Calculated properties

| formula | symmetry | functional | harmonic mean of the directional hole effective masses [mₑ] | maximum zone-centre vibrational frequency of the computational cell [cm^-1] | maximum site-projected spin moment [μ_B] |
|---|---|---|---|---|---|
| CaFeOS | Cmc21 | HSE06 hybrid DFT | 1.882 | 678.2 | 3.272 |